Calculated properties

DFT-r2SCAN run on Y₃O₄Cl in Cmcm, at 300 K finished: median free path (heat carriers) = 6.6 nm, median speed (heat carriers) = 2.7 km/s, median lifetime (heat carriers) = 2.7 ps
HSE06+SOC run on barium calcium gallium phosphide (Ba₂CaGa₂P₄) in C2/m finished: undoped conductivity over relaxation time (best conducting, 600 K) = 0.0060 ×10¹⁸ per Ω m s, undoped conductivity over relaxation time (best conducting, 900 K) = 0.18 ×10¹⁸ per Ω m s, undoped conductivity over relaxation time (second, 600 K) = 0.0020 ×10¹⁸ per Ω m s, undoped conductivity over relaxation time (second, 900 K) = 0.052 ×10¹⁸ per Ω m s, undoped conductivity over relaxation time (third, 600 K) = 0.00055 ×10¹⁸ per Ω m s, undoped conductivity over relaxation time (third, 900 K) = 0.014 ×10¹⁸ per Ω m s
r2SCAN+rVV10 run on HoSI in Pmmn, at 600 K finished: frequency below which heat is carried in 100 nm grains (50%) = 62 cm-1, frequency below which heat is carried in 100 nm grains (90%) = 244 cm-1
r2SCAN+U and HSE06 run on HfTiF6 in R-3m finished: strongest infrared line = 503 cm-1, strongest infrared line's intensity = 1450 km/mol, total infrared intensity = 2612 km/mol, highest polar longitudinal frequency = 621 cm-1
DFT-r2SCAN run on ZnP₂S₆ in C2/c, at 600 K finished: frequency below which heat is carried in 100 nm grains (50%) = 43 cm-1, frequency below which heat is carried in 100 nm grains (90%) = 203 cm-1
DFT-r2SCAN run on Yb2O2S in P-3m1, at 600 K finished: lattice thermal conductivity = 6.7 W/(m K), isotopically pure lattice thermal conductivity = 6.8 W/(m K), lattice thermal conductivity in 100 nm grains = 4.7 W/(m K), lattice thermal diffusivity = 2.6 mm²/s, isochoric heat capacity = 2.55 MJ/(m³ K), heat capacity weighted anharmonic linewidth percent of frequency = 2.5
HSE06+SOC run on Cu2BeGeS4 in I-42m, electrons finished: Seebeck coefficient at 900 K (doping 1e+18 per cm³) = -630 μV/K, Seebeck coefficient at 900 K (doping 1e+19 per cm³) = -433 μV/K, Seebeck coefficient at 900 K (doping 1e+20 per cm³) = -243 μV/K, Seebeck coefficient at 900 K (doping 1e+21 per cm³) = -96 μV/K
DFT-r2SCAN run on MoPt2-type Pt₂W finished: mean on site force constant (W) = 197 N/m, mean on site force constant (Pt) = 224 N/m
r2SCAN+SOC run on Cd2SiO4 in Fddd, electrons finished: highest power factor over relaxation time (300 K) = 2.3 ×10¹⁰ W/(m K² s), highest power factor over relaxation time (600 K) = 6.5 ×10¹⁰ W/(m K² s), highest power factor over relaxation time (900 K) = 12 ×10¹⁰ W/(m K² s)
r2SCAN+rVV10 and r2SCAN run on NaMg₂(SO₃)₂(OH)·H₂O in P-1 finished: strongest Raman line = 3376 cm-1, strongest Raman line percent of area = 16, strongest Raman line efficiency = 36 ×10⁻⁹ per cm per sr, total Raman efficiency = 220 ×10⁻⁹ per cm per sr, mean electronic permittivity = 2.53
DFT-r2SCAN run on CrB-type VB in Cmcm finished: plasma energy = 4.2 eV, root mean square Fermi speed = 0.45 ×10⁶ m/s, coupling weighted logarithmic mean phonon energy = 43 meV, coupling weighted root mean square phonon energy = 50 meV, lambda times mean square phonon energy = 500 meV², phonon energy below which half of lambda lies = 40 meV
HSE06+SOC run on mercury cadmium selenide (HgCd₃Se₄) in P-43m, free holes finished: Seebeck coefficient at 900 K (doping 1e+18 per cm³) = 627 μV/K, Seebeck coefficient at 900 K (doping 1e+19 per cm³) = 464 μV/K, Seebeck coefficient at 900 K (doping 1e+20 per cm³) = 273 μV/K, Seebeck coefficient at 900 K (doping 1e+21 per cm³) = 126 μV/K